Cr(CO)6 on Ir(111) bearing a (2×2) quarter layer of O at fcc sites, coverage 0.98 per nm², reacted: split into CrC4O4 (on Ir), CO2 (with O from the surface, unbound) and CO (on Ir), 2 Cr-C bonds opened by r²SCAN+rVV10 (remark: not checked against measurements; other products may be lower) => ΔE_ads, reactive, from the gas phase (exothermic < 0) -3.10 eV
reduced-density amorphous InGaZnO4 (ρ = 4.75 g cm⁻³), In atom (bonded to 5 O; 3.50 Å from the defect) at interstitial H (charge -1; as a hydroxyl; nearest metals Zn at 2.5 Å, In at 2.6 Å, Zn at 2.6 Å, In at 3.0 Å and Zn at 3.0 Å) by DFT (r2SCAN) (remark: not checked against measurements; a learned potential made the glass; it may ionize in a larger cell; metals trap two of the electrons, and in HSE06 such forms are almost never as stable as charge +1; without the cell's charged background, about 0.2 eV higher per unit of positive charge; with the core hole its sign may differ) => In 1s XPS binding energy shift (initial-state approximation) referenced to the mean of all In sites in the defect-free film 0.23 eV, In 1s BE shift (initial state only, same atom, defective minus pristine) 0.07 eV
HfO2:Eu (12.5 cat%) in the monoclinic P21/c phase with compensating V_O on 3.12% of sites, stress-free, one quasi-random Hf28Eu4O62 cell by r²SCAN+rVV10 => lattice angle β 98.8 degrees, cell volume divided by the number of cation sites 35.19 Å^3
Ru_6 cluster on the clean m-HfO2(-111) surface, lowest form found, unreacted with the surface by HSE06+D3(BJ)//r²SCAN+rVV10 (remark: the same calculation in r2SCAN+rVV10 missed its lab check; rests on an intact structure that is metastable against reacting with the surface; the program warned about an electronic state) => E_b = [n E_adatom/slab − E_cluster/slab − (n − 1) E_slab]/n 1.41 eV
the aqueous oxidation of the Si-Si bond of Si(SiH3)2(OH)-SiH3 (a cluster model of silicon) by H2O2, 6 further explicit waters, etchant at 1 mol/L, multistep oxidation by r²SCAN-D4/SMD//B3LYP-D4 (remark: this method missed its lab check; the change with temperature is unreliable) => log10 of the pseudo-first-order Eyring rate constant per bond in s⁻¹ at 80 °C and 1 mol/L etchant 1.1
cluster of 3 Bi atoms on the bare AlN(10-10) surface, lowest flat-lying form by r²SCAN+rVV10 => d_min(Bi-Bi) in the cluster 3.02 Å, nearest-neighbor distance to a surface N atom 2.25 Å, total Bader charge of the cluster -0.11 e, μ_spin(cluster), Hirshfeld 0.6 μB, adhesion energy of the cluster to the support, without cluster relaxation energy (positive = attractive) 4.15 eV
amorphous Al2O3 on amorphous In3GaZn2O8, model's 2 O atoms bonded to three Al and one Zn in the amorphous Al2O3 in a stack by PBEsol on HSE06 geometries (remark: atoms' shifts narrowly missed their lab check; one small model of the interface; includes this model's interface dipole) => mean initial-state ΔBE(O 1s) relative to the a-In3GaZn2O8 interior average -0.34 eV, min. initial-state O 1s CLS (vs. a-In3GaZn2O8 interior average) -0.34 eV, maximum initial-state O 1s binding energy minus the corresponding average inside the amorphous In3GaZn2O8 -0.33 eV
BN (F-43m), interstitial N, charge 0, spin 1/2, about D2 symmetry by PBEsol on HSE06 geometries => summed spin population Σρ(B) 0.12 electrons, summed spin population Σρ(N) 0.88 electrons
gas-phase abstraction Ir(EtCp)(cod) + CH3 → Ir(cyclo[C(CH2CH2)CHCHCHCH])(cod) + CH4, cod: 1,5-cyclooctadiene by ωB97M-V//ωB97X-D3(BJ) (remark: this method missed its lab check on activation energies) => Δ‡H at 298 K (doublet PES, referenced to separated reactants) 53.3 kJ/mol
O vacancy near the SiO2/4H-SiC interface on the polar basal-plane faces, 0.4 Å into the amorphous SiO2 from interface 2, the C face, (000-1), of 4H-SiC against SiO2, total charge 0, reaction: Si-C + H2 → Si-H + H-C by HISS (remark: one path at one site in one model; not checked against measurements) => forward activation energy 0.96 eV, activation energy for the reverse reaction, E_a,r 2.96 eV, reaction energy, ΔE -2.00 eV
amorphous In-Ga-Zn oxide (In:Ga:Zn = 2:3:1), O atom (bonded to 2 In and 1 Zn; 4.00 Å from the defect) at interstitial H (charge +1; as a hydroxyl; nearest metals Ga at 2.4 Å, Zn at 2.8 Å, In at 2.8 Å, In at 3.4 Å and In at 3.5 Å) by DFT (r2SCAN) (remark: such values missed their lab check; a learned potential made the glass) => ¹⁷O quadrupole coupling C_Q (eQV_zz/h) 4.18 MHz, quadrupolar asymmetry parameter η_Q 0.32
t-phase HfO2 (space group P42/nmc) with 37.5 cation% Ce, stress-free, one quasi-random Hf20Ce12O64 cell by r²SCAN+rVV10 (remark: the tetragonal cell is distorted, and is tetragonal only on average) => short lattice constant of the pseudocubic cell 5.195 Å, intermediate axis length of the pseudocubic unit cell 5.220 Å, pseudocubic long-axis length 5.298 Å
Ge–O scission in GeO2 by NH2OH(aq) (attacking atom: O, cluster model: Ge(OH)3-OGe(OH)3), 3 further explicit waters, etchant at 1 mol/L, an alternative to the lowest path found, associative path by r²SCAN-D4/SMD//B3LYP-D4 (remark: this method missed its lab check) => overall free-energy barrier ΔG‡ (25 °C, largest climb from the reactants or any earlier minimum) 47.7 kJ/mol
amorphous phase of In-Ga-Zn-O with 2:2:1 cation stoichiometry, Ga atom (bonded to 4 O at 1.82 to 1.92 Å), defect-free, quenched sample 7 by LAK on r²SCAN geometries (remark: such values missed their lab check; a learned potential made the glass) => C_Q(⁷¹Ga) -25.7 MHz
bare GaN(10-10), C atom (bonded to 2 C and N) of intact adsorbed aniline, coverage 1.01 per nm² by r²SCAN+rVV10 => d_min(C–C) 1.39 Å, longest C–C bond 1.40 Å, internuclear distance of the carbon-nitrogen bond 1.43 Å, vertical position with respect to the top non-H surface atom prior to adsorption 2.3 Å
oxygen vacancy near the a-HfO2/a-In3GaZn2O8 interface, 3.4 Å into the amorphous HfO2 from interface 2, at a site bonded to 4 Hf by TASK (remark: one site in one model; shallow levels aren't counted; a lower structure may be missing) => stable charge state across the a-In3GaZn2O8 band gap 2 e